{"compound": "ordered Hg0.5Zn0.5S", "space_group": "Pmn21", "system": "sulfur on the mercury site", "method": "r²SCAN with HSE06 band edges", "remark": "further charges may be stable", "zero-phonon line (ZPL) for electron capture at q = +1 [eV]": 0.92, "reorganization energy for electron capture by the q = +1 defect [eV]": 0.49, "average vibrational quantum for electron capture by a centre of charge +1 [meV]": 23, "lower-bound Huang-Rhys factor for capture of an electron by the defect with charge +1": 21.3, "classical energy barrier to non-radiative electron capture by the defect in charge state +1 [eV]": 0.09, "peak photon energy emitted if electron capture by the +1 charge state is radiative [eV]": 0.43}
{"compound": "manganese gallium selenide MnGa2Se4", "space_group": "P-42m", "system": "(001) face, half a plane of Mn termination above 2 Se, from the bulk band edges", "method": "r²SCAN+rVV10", "E_vac − E_VBM [eV]": 6.1}
{"compound": "CdMg2SeS2", "space_group": "Cmc21", "system": "(310) face, MgCdSeS termination above MgS, from the bulk band edges", "method": "DFT-HSE06", "E_vac − E_VBM [eV]": 7.0}
{"compound": "AlCuGeS4", "space_group": "I-4", "system": "aluminum vacancy", "method": "r²SCAN with HSE06 band edges", "remark": "further charges may be stable", "unpaired electron count at charge -1": 0.00, "unpaired electron count at charge -2": 1, "unpaired electron count at charge -3": 0.00}
{"compound": "rocksalt CdS", "system": "holmium dopant on a cadmium site", "method": "DFT-HSE06", "remark": "4f levels left out", "(+/0) defect level above the top of the valence band [eV]": 1.24, "(+/0) defect level below the bottom of the conduction band [eV]": 0.00}
{"compound": "tetragonal ZrO2", "system": "lithium at an interstitial site", "method": "r²SCAN with HSE06 band edges", "remark": "further charges may be stable", "unpaired electron count at charge +1": 0.00, "unpaired electron count at charge 0": 1}
{"compound": "α-Si3N4", "space_group": "P31c", "system": "interstitial Na, in the growth that favours it most", "method": "r²SCAN with HSE06 band edges", "remark": "further charges may be stable", "defect formation energy at mid-gap [eV]": 0.27}
{"compound": "Ba2SrAs4", "space_group": "Fdd2", "system": "As vacancy, site 16b at 0.09 0.33 1.0", "method": "r²SCAN+rVV10 with HSE06 band edges", "remark": "further charges may be stable", "(+/0) defect level above the top of the valence band [eV]": 1.16, "(+/0) defect level below the bottom of the conduction band [eV]": 0.02}
{"compound": "Ba(ClO4)2·3H2O", "space_group": "P63/m", "system": "(11-22) surface, ending in O over half a plane of H and 2 O, from the bulk band edges", "method": "DFT-r2SCAN", "E_vac − E_VBM [eV]": 8.2}
{"compound": "zinc beryllium telluride ZnBeTe2", "space_group": "I-42d", "system": "(102) face, Te termination above Zn2Be2Te2", "method": "r²SCAN+rVV10", "Δz of surface Te (positive away from the slab center) [Å]": 0.17}
{"compound": "La0.467Y0.533Ir3B2", "space_group": "P6/mmm", "system": "random alloy", "method": "DFT-r2SCAN", "enthalpy of formation [eV per atom]": -0.7}
{"compound": "rubidium platinum sulfide Rb2Pt3S4", "space_group": "Fmmm", "system": "strontium dopant on a rubidium site, in the growth environment that most promotes this defect", "method": "r²SCAN+rVV10 with HSE06 band edges", "remark": "further charges may be stable", "defect formation energy at mid-gap [eV]": 1.88}
{"compound": "barium palladium phosphide BaPd2P4", "space_group": "I4/mmm", "method": "DFT-r2SCAN", "P–P nearest-neighbor distance [Å]": 2.20, "closest Pd–P contact distance [Å]": 2.39, "closest Ba–P contact distance [Å]": 3.36}
{"compound": "C12H10O12Pb3", "space_group": "C2/c", "method": "r²SCAN+rVV10", "energy of exfoliation [meV Å⁻²]": 26.6, "energy per atom required to isolate a layer from the bulk [meV per atom]": 28, "single-layer ionization energy (IE) [eV]": 6.18}
{"compound": "barium tantalum nitride Ba2TaN3", "space_group": "C2/c", "system": "neutral barium vacancy, Wyckoff site 8f, x = 0.25, y = 0.2, z = 0.86, Ba-rich chemical potential", "method": "DFT-r2SCAN", "formation energy before geometry optimization [eV]": 6.69, "total magnetic moment change ΔM [μ_B]": 2}
{"compound": "strontium zinc nitride Sr6Zn2N", "space_group": "P21/c", "system": "(001) face, 2 Sr termination above N", "method": "DFT-r2SCAN", "E_vac − E_F [eV]": 2.5}
{"compound": "double perovskite Ca3TeO6", "system": "antimony dopant on a tellurium site", "method": "DFT-HSE06", "remark": "further charges may be stable", "(+/0) defect level above the top of the valence band [eV]": 0.75, "(+/0) defect level below the bottom of the conduction band [eV]": 4.70, "(0/-) defect level above the top of the valence band [eV]": 0.89, "(0/-) defect level below the bottom of the conduction band [eV]": 4.56}
{"compound": "NaCdAs", "space_group": "Pnma", "system": "interstitial As, in the growth that favours it most", "method": "r²SCAN with HSE06 band edges", "remark": "further charges may be stable", "energy of formation for net charge +1 with the electron chemical potential at the VBM [eV]": 1.89, "energy of formation for net charge 0 with the electron chemical potential at the VBM [eV]": 2.10, "energy of formation for net charge -1 with the electron chemical potential at the VBM [eV]": 2.46}
{"compound": "bixbyite In2O3", "space_group": "Ia-3", "system": "Ti on In's site", "method": "DFT-HSE06", "net spin moment at charge +1 [μ_B]": 0}
{"compound": "neodymium uranium sulfide Nd2US5", "space_group": "Pnma", "system": "(001) face, S termination above 3 S", "method": "DFT-r2SCAN", "remark": "4f levels left out", "calculated E_g,surf [eV]": 0.25}
{"compound": "scheelite-type LaAsO4", "system": "interstitial oxygen", "method": "r²SCAN with HSE06 band edges", "unpaired electron count at charge +2": 2, "unpaired electron count at charge +1": 1, "unpaired electron count at charge 0": 0.00, "unpaired electron count at charge -2": 0.00}
{"compound": "silver copper aluminum oxide AgCuAl2O4", "space_group": "P-6m2", "method": "DFT-r2SCAN", "calculated smallest direct band-gap energy E_g,dir [eV]": 2.26}
{"compound": "molybdenum telluride Mo3Te4", "space_group": "R-3", "system": "neutral tellurium vacancy, 6c site (0, 0, 0.21), under Te-rich conditions", "method": "DFT-r2SCAN", "formation energy before geometry optimization [eV]": 2.43, "total magnetic moment change ΔM [μ_B]": 0.0}
{"compound": "γ-TiCu", "space_group": "P4/nmm", "system": "neutral Ti vacancy, Ti-rich", "method": "DFT-r2SCAN", "remark": "ends as Cu on Ti's site beside a vacancy of Cu", "formation energy before geometry optimization [eV]": 3.14}
{"compound": "CaH2P2O7", "space_group": "C2/c", "system": "(010) surface, ending in 2 H over 2 O and 2 O", "method": "DFT-r2SCAN", "position of filled surface states above the valence band edge [eV]": 0.45, "tensile surface stress τ averaged over in-plane directions [N/m]": 0.6}
{"compound": "ordered Hg0.25Zn0.75Se", "space_group": "Pmn21", "system": "nitrogen dopant on a selenium site, Wyckoff site 4b, x = 0.24, y = 0.66, z = 0.36, growth conditions minimizing the defect formation energy", "method": "r²SCAN+rVV10 with HSE06 band edges", "defect formation energy at mid-gap [eV]": 3.02}
{"compound": "zincblende CdTe", "system": "cadmium–tellurium divacancy", "method": "DFT-HSE06", "association energy for V(Cd)^0 + V(Te)^2+ ⇌ (V(Cd)–V(Te))^2+ (positive = bound) [eV]": 0.74, "association energy for V(Cd)^2- + V(Te)^2+ ⇌ (V(Cd)–V(Te))^0 (positive = bound) [eV]": 1.62}
{"compound": "calcium vanadium oxide Ca2VO3", "space_group": "P-3m1", "system": "(10-12) face, Ca2VO3 termination above Ca2VO3", "method": "r²SCAN+U", "unoccupied surface-state depth (E_c − E_ss) [eV]": 1.16, "tensile surface stress τ averaged over in-plane directions [N/m]": 2.2}
{"compound": "InZnSbF6", "space_group": "P3", "method": "r²SCAN+rVV10", "closest Zn–F contact distance [Å]": 1.98, "closest Sb–F contact distance [Å]": 2.03, "closest In–F contact distance [Å]": 2.44}
{"compound": "zirconium iron germanide Zr2Fe3Ge", "space_group": "P63/mmc", "system": "(0001) face, half a plane of Ge termination above Zr", "method": "DFT-r2SCAN", "tensile surface stress τ averaged over in-plane directions [N/m]": 3.2}
{"compound": "Sr3Fe3Nb0.4Sb0.6Si2O14", "space_group": "P321", "system": "random alloy", "method": "r²SCAN+U", "mean nearest-neighbor Nb–O bond distance [Å]": 1.99, "mean nearest-neighbor Sb–O bond distance [Å]": 1.98}
{"compound": "ScHfAu2Ga2 intermetallic", "space_group": "P-6m2", "system": "(10-10) face, 2 Ga termination above ScHf", "method": "DFT-r2SCAN", "E_vac − E_F [eV]": 4.9}